## NiMo₂Si₂ (C2/m), ε = +2% along [001], all other strain components zero
DFT-r2SCAN results
mean distance to the nearest neighbour: 2.320 Å
shortest distance from Si to its first shell of neighbours: 2.159 Å
longest distance from Si to its first shell of neighbours: 2.782 Å